compound, symmetry, method, lattice constant a [Å], lattice constant c [Å], density [g/cm³], mean distance to the nearest neighbour [Å], shortest distance from Pd to its first shell of neighbours [Å], longest distance from Pd to its first shell of neighbours [Å]
Co3Pd5 intermetallic, P4/mmm, PBEsol, 2.666, 14.81, 11.19, 2.582, 2.572, 2.799